Calculated properties

| compound | space group | system | method | remark | work function [eV] |
|---|---|---|---|---|---|
| InGeS3 | - | neutral In vacancy (V_In) in a sheet, 30-atom supercell | r2SCAN+D3(BJ)-ATM | doubtful | 5.6 |
| Sr2CaAu(110) surface | Pnma, orthorhombic | 9.4 Å thick film | MS-PBEl | - | 2.5 |